| compound | symmetry | case | functional | X-ray absorption cross section at the first maximum of the oxygen K edge from the Bethe–Salpeter equation [Mb] |
|---|---|---|---|---|
| Ba2TiOF6 | Cc | element: O | the Bethe-Salpeter equation for an X-ray absorption spectrum (on r2SCAN's bands) | 2.98 |